DFT-r2SCAN run on triclinic Na3BiCdO5 (#2) finished: ρ_calc = 6.04 g cm⁻³, decomposition energy (negative if stable) = -1 meV/atom, cohesive energy (E_coh) = 3.57 eV atom⁻¹
DFT-r2SCAN run on tetragonal RbCuCoS2 (#119) finished: ρ_calc = 4.39 g cm⁻³, decomposition energy (negative if stable) = -4 meV/atom, cohesive energy (E_coh) = 3.81 eV atom⁻¹
r2SCAN+U run on monoclinic Na3Fe2SbO6 (#12) finished: ρ_calc = 4.84 g cm⁻³, decomposition energy (negative if stable) = -13 meV/atom
r2SCAN+rVV10 run on I-copper tungsten sulfide finished: ρ_calc = 4.96 g cm⁻³, decomposition energy (negative if stable) = 35 meV/atom, cohesive energy (E_coh) = 4.66 eV atom⁻¹
DFT-r2SCAN run on monoclinic La4NiPtSb4 (#11) finished: ρ_calc = 7.49 g cm⁻³, decomposition energy (negative if stable) = 19 meV/atom, cohesive energy (E_coh) = 4.93 eV atom⁻¹, N(EF) = 0.15 per eV per atom
r2SCAN+U+rVV10 run on orthorhombic MnAlF5 (#63) finished: ρ_calc = 3.52 g cm⁻³, decomposition energy (negative if stable) = 16 meV/atom [expt.: MnAlF5 (Ama2): density 3.52 g/cm³ (pycnometry)]
r2SCAN+rVV10 run on hexagonal KAcPoTe (#187) finished: ρ_calc = 5.83 g cm⁻³, decomposition energy (negative if stable) = 54 meV/atom, cohesive energy (E_coh) = 4.00 eV atom⁻¹
DFT-r2SCAN run on cubic Ba2ScOsO6 (#225) finished: ρ_calc = 7.41 g cm⁻³, cohesive energy (E_coh) = 6.10 eV atom⁻¹
DFT-r2SCAN run on orthorhombic Li3IrO4 (#65) finished: ρ_calc = 6.40 g cm⁻³, decomposition energy (negative if stable) = 9 meV/atom, cohesive energy (E_coh) = 4.55 eV atom⁻¹
DFT-r2SCAN run on Rb2BaPa2O7 (I4/mmm) finished: ρ_calc = 6.52 g cm⁻³, decomposition energy (negative if stable) = -16 meV/atom, cohesive energy (E_coh) = 6.31 eV atom⁻¹
DFT-r2SCAN run on hexagonal Sc3Zr3BeP2 (#189) finished: ρ_calc = 4.68 g cm⁻³, cohesive energy (E_coh) = 5.16 eV atom⁻¹, N(EF) = 0.93 per eV per atom
DFT-r2SCAN run on Zr3N4 (P4/mmm) finished: ρ_calc = 5.87 g cm⁻³, decomposition energy (negative if stable) = 249 meV/atom, N(EF) = 0.24 per eV per atom [expt.: Zr3N4 (cubic (c-Zr3N4), I-43d): density 7.15 g/cm³]
r2SCAN+U run on monoclinic Fe8Ge3O16 (#8) finished: ρ_calc = 5.24 g cm⁻³, decomposition energy (negative if stable) = 37 meV/atom
DFT-r2SCAN run on monoclinic CALYO (#12) finished: ρ_calc = 4.65 g cm⁻³, decomposition energy (negative if stable) = 7 meV/atom, cohesive energy (E_coh) = 6.53 eV atom⁻¹
r2SCAN+U+rVV10 run on rhombohedral Rb3Mo2Cl9 (#160) finished: ρ_calc = 3.35 g cm⁻³, decomposition energy (negative if stable) = -48 meV/atom
r2SCAN+rVV10 run on orthorhombic CsBi2CuS4 (#36) finished: ρ_calc = 5.96 g cm⁻³, decomposition energy (negative if stable) = 3 meV/atom, cohesive energy (E_coh) = 3.46 eV atom⁻¹